First-principles data

[DFT (PBEsol)] tetragonal strontium tin nitride (SrSnN2) (I-42d): lowest Γ-point phonon frequency excluding acoustic modes (imaginary reported as negative) = 113.4 cm^-1
[DFT (PBEsol)] HfPd3 (Pm-3m): lowest Γ-point phonon frequency excluding acoustic modes (imaginary reported as negative) = 115.5 cm^-1, λe-ph = 0.059, electron MFP at 300 K = 51.29 nm
[SevenNet-0 (machine-learned potential)] tetragonal SrAgIn2Sn intermetallic (I4mm): lowest Γ-point phonon frequency excluding acoustic modes (imaginary reported as negative) = 34.28 cm^-1
[DFT (PBEsol)] NbRhNi (P63/mmc): lowest Γ-point phonon frequency excluding acoustic modes (imaginary reported as negative) = 97.49 cm^-1
[DFT (PBEsol)] monoclinic Au3PSSe3 (Cm): lowest Γ-point phonon frequency excluding acoustic modes (imaginary reported as negative) = 16.30 cm^-1
[DFT-LDA] Sn5S2Te3 (C2/m), on the lattice of Ge5S2Te3: lowest Γ-point phonon frequency excluding acoustic modes (imaginary reported as negative) = 55.83 cm^-1
[r2SCAN meta-GGA] rhombohedral In2Al5Sb4As3 (R3m), at 1 GPa: lowest Γ-point phonon frequency excluding acoustic modes (imaginary reported as negative) = 28.03 cm^-1
[r2SCAN meta-GGA] tetragonal lanthanum yttrium scandium antimonide (La3YSc4Sb4) (I4mm): lowest Γ-point phonon frequency excluding acoustic modes (imaginary reported as negative) = 75.90 cm^-1
[HSE06+D3] tetragonal VSbO5 (P4/nmm): lowest Γ-point phonon frequency excluding acoustic modes (imaginary reported as negative) = -77.79 cm^-1
[DFT (PBEsol)] hexagonal CaHOBr (P63mc), on the lattice of SrHOBr: lowest Γ-point phonon frequency excluding acoustic modes (imaginary reported as negative) = 37.36 cm^-1, mean electronic dielectric constant ε∞ = 3.108, n_avg (long-wavelength limit, mean over directions) = 1.763, linear birefringence (e-ray index minus o-ray index) = -0.017
[r2SCAN meta-GGA] rhombohedral vanadium gallium fluoride (VGaF6) (R-3), on the lattice of NiGaF6: lowest Γ-point phonon frequency excluding acoustic modes (imaginary reported as negative) = 163.2 cm^-1
[PET-OMat-S (machine-learned potential)] TaCu5Al4 (P4/mmm): lowest Γ-point phonon frequency excluding acoustic modes (imaginary reported as negative) = 67.02 cm^-1
[r2SCAN meta-GGA] BaCaBi2O4I2 (Amm2): lowest Γ-point phonon frequency excluding acoustic modes (imaginary reported as negative) = 45.38 cm^-1, mean electronic dielectric constant ε∞ = 4.551, n_avg (long-wavelength limit, mean over directions) = 2.133
[r2SCAN meta-GGA] cubic indium manganese cadmium fluoride (In2MnCdF6) (Fm-3m) (remark: not the ground state): lowest Γ-point phonon frequency excluding acoustic modes (imaginary reported as negative) = -76.61 cm^-1
[HSE06 hybrid DFT] Ag3Pd (Pm-3m): lowest Γ-point phonon frequency excluding acoustic modes (imaginary reported as negative) = 113.3 cm^-1
[r2SCAN meta-GGA] trigonal Fe2Si (diiron silicide) (P-3m1) (remark: doubtful): lowest Γ-point phonon frequency excluding acoustic modes (imaginary reported as negative) = 239.2 cm^-1
[DFT (PBEsol)] orthorhombic CoAg5 intermetallic (Cmmm), on the lattice of PtAg5: lowest Γ-point phonon frequency excluding acoustic modes (imaginary reported as negative) = 92.69 cm^-1
[r2SCAN meta-GGA] orthorhombic Al2PAs (Pmn21): lowest Γ-point phonon frequency excluding acoustic modes (imaginary reported as negative) = 97.82 cm^-1, isotropic average of the lattice thermal conductivity tensor at 300 K = 47.61 W m⁻¹ K⁻¹, isotropic average of the lattice thermal conductivity tensor at 300 K in the absence of isotopic disorder = 47.61 W m⁻¹ K⁻¹
[HSE06 hybrid DFT] Z-phase TaCrN (P4/nmm), +0.5% biaxial strain in the (100) plane: lowest Γ-point phonon frequency excluding acoustic modes (imaginary reported as negative) = 113.2 cm^-1
[r2SCAN meta-GGA] CoSnSi (P21/m): lowest Γ-point phonon frequency excluding acoustic modes (imaginary reported as negative) = 105.8 cm^-1
[PET-MAD-S 1.6 (machine-learned potential)] half-Heusler TiPdSn (F-43m): lowest Γ-point phonon frequency excluding acoustic modes (imaginary reported as negative) = 190.5 cm^-1
[MACE-MPA-0 (machine-learned potential)] LaCo3Pd2 (Cmmm), -1% uniaxial strain along [010]: lowest Γ-point phonon frequency excluding acoustic modes (imaginary reported as negative) = 76.12 cm^-1
[rev-vdW-DF2] monoclinic AuPS2 (Pm), +1% biaxial strain in the (100) plane: lowest Γ-point phonon frequency excluding acoustic modes (imaginary reported as negative) = 84.46 cm^-1
[HSE06 hybrid DFT] cubic HfMnCuRh intermetallic (F-43m), on the lattice of HfMnIrRh: lowest Γ-point phonon frequency excluding acoustic modes (imaginary reported as negative) = 124.8 cm^-1